Computed values

formula & space group & case & method & remark & result & experiment \\
\hline
Pb3Sn2Se3S2 & Cm & - & DFT-HSE06 & doubtful: it includes the strain energy of another functional's geometry & energy relative to the composition-weighted average of Pb3Sn2S5 and Pb3Sn2Se5 in their C2/m forms 1.676 meV atom⁻¹ & - \\
Zr3Ta3Al2C4 & P-3m1 & v_Ta[0] center (6-fold site), 36-atom cell & DFT-r2SCAN & - & average outward displacement of the defect's nearest neighbors 0.110 Å; maximum host-atom displacement 0.113 Å & - \\
α-Fe & - & (111) face, 11.3 Å film & DFT-PBEsol & - & electron work function 4.05 eV & work function 4.3 eV (single crystal, (111) face) \\
CeCu2SiGe & I4mm & (100) face, 4.1 Å film & DFT-PBEsol & - & calculated electronic band gap 0.00 eV & - \\
LaAlO3 & I4/mcm & neutral F interstitial, 40-atom cell, from the pure elements & WC & doubtful: it includes the strain energy of another functional's geometry & defect formation enthalpy ΔHf 1.21 eV & - \\
ordered Al0.5Ga0.5N & Cm & H_i[0] center, under -1% of biaxial strain in the (11-20) plane, 32-atom cell & DFT-PBEsol & - & total spin moment per cell 0.969 Bohr magnetons; largest local magnetic moment (spin contribution) 0.083 Bohr magnetons & - \\
ordered RuGe0.5Si0.5 & P4/mmm & - & PET-OMat-S (machine-learned potential) & - & E_f -0.41 eV/atom & - \\
PdNiInSb & - & (100) thin film, about 7 Å thick (on the ordered crystal's own axes), with Ga for the outermost In & optB86b-vdW & - & electron work function 4.71 eV & - \\